Computed values

monoclinic Al5Co2MnPtNi [Pm, monoclinic], keeping the Fe5Co2MnPtNi lattice | PBEsol | DOS spin polarization near EF -11.21 % | largest atomic spin magnetic moment 1.124 Bohr magnetons
cubic PdNi [Pm-3m, cubic] | PBEsol (remark: doubtful) | DOS spin polarization near EF -59.33 %